Calculated properties

crystal & system & theory & remark & result \\
\hline
bare Si(100), with buckled dimers (p(2×2)) & surface Si atom (bonded to 3 Si, and to Ga of the adsorbate; 0.2 Å below the adsorbate-free surface's top heavy atom) beside intact adsorbed GaEt3, coverage 0.85 per nm² & r2SCAN+rVV10 & at best metastable, as a reacted form is lower & r(Si-Si) 2.36 Å; length of the Si-Ga bond to the adsorbed species 2.51 Å \\
bare TiSi$_2$ (001) substrate (C54 phase) & surface Si atom (bonded to Si and 4 Ti, and to Si of the adsorbate; 0.2 Å above the adsorbate-free surface's top heavy atom) beside reacted SiMe3Cl (split into C3H9Si (on Si and Ti) and Cl (on Ti)), coverage 0.64 per nm² & r2SCAN+rVV10 & the thin slab distorts; the surface is metastable, as it has a lower form; other products may be lower & r(Si-Si) 2.56 Å; minimum Si–Ti bond length 2.65 Å; Si-Ti bond length (max) 2.88 Å; d(Si–Si) to the adsorbate 2.36 Å \\